a-Ge0.17Te0.28Se0.55 / r²SCAN+rVV10 (remark: a learned potential made the glass; this method failed its lab check; its conductivities tend to be low) / kAF (T = 600 K) 0.124 W/(m K)
amorphous hafnium yttrium zirconium oxynitride (Y/(Hf+Y+Zr) = 0.33, Zr/(Hf+Y+Zr) = 0.17, N/(N+O) = 0.22) / r²SCAN+rVV10 (remark: a learned potential made the glass; this method failed its lab check; its conductivities tend to be low) / kAF (T = 100 K) 0.428 W/(m K) / kAF (T = 150 K) 0.589 W/(m K) / kAF (T = 200 K) 0.706 W/(m K) / kAF (T = 250 K) 0.789 W/(m K) / kAF (T = 400 K) 0.917 W/(m K) / kAF (T = 500 K) 0.956 W/(m K)
a-Si-C-B-H (25 at.% C, 23 at.% B and 11 at.% H, balance Si, 2.275 g/cm3) / r²SCAN+rVV10 (remark: a learned potential made the glass; this method failed its lab check; its conductivities tend to be low) / kAF (T = 600 K) 0.970 W/(m K)
a-Si-N-H (32 at.% N and 6 at.% H, balance Si, 2.383 g/cm3) / r²SCAN+rVV10 (remark: a learned potential made the glass; this method failed its lab check; its conductivities tend to be low) / kAF (T = 600 K) 0.917 W/(m K)
a-Zr0.42Al0.23Hf0.18Si0.17O1.885 / r²SCAN+rVV10 (remark: a learned potential made the glass; this method failed its lab check; its conductivities tend to be low) / kAF (T = 100 K) 0.414 W/(m K) / kAF (T = 150 K) 0.599 W/(m K) / kAF (T = 200 K) 0.738 W/(m K) / kAF (T = 250 K) 0.839 W/(m K) / kAF (T = 400 K) 1.01 W/(m K) / kAF (T = 500 K) 1.06 W/(m K)
a-In0.79Zn0.11Zr0.1O1.5 / r²SCAN+rVV10 (remark: a learned potential made the glass; this method failed its lab check; its conductivities tend to be low) / kAF (T = 100 K) 0.455 W/(m K) / kAF (T = 150 K) 0.601 W/(m K) / kAF (T = 200 K) 0.702 W/(m K) / kAF (T = 250 K) 0.771 W/(m K) / kAF (T = 400 K) 0.874 W/(m K) / kAF (T = 500 K) 0.904 W/(m K)
amorphous silicon aluminum oxynitride (Al/(Si+Al) = 0.22, N/(N+O) = 0.55) / r²SCAN+rVV10 (remark: a learned potential made the glass; this method failed its lab check; its conductivities tend to be low) / kAF (T = 600 K) 1.53 W/(m K)
a-Sn0.48Zn0.37Ge0.15O1.63 / r²SCAN+rVV10 (remark: a learned potential made the glass; this method failed its lab check; its conductivities tend to be low) / kAF (T = 100 K) 0.453 W/(m K) / kAF (T = 150 K) 0.597 W/(m K) / kAF (T = 200 K) 0.693 W/(m K) / kAF (T = 250 K) 0.758 W/(m K) / kAF (T = 400 K) 0.860 W/(m K) / kAF (T = 500 K) 0.890 W/(m K)